Computed values

orthorhombic zirconium disilicide (Cmcm), random vacancies on the Zr sublattice, defect-to-lattice-site ratio 2.9:100, corresponding to 9% of the zirconium positions by GGA-PBEsol => smallest nearest-neighbour separation between zirconium atoms 3.44 Å, minimum interatomic distance r_min for Zr-Si pairs 2.62 Å, smallest nearest-neighbour separation between silicon atoms 2.31 Å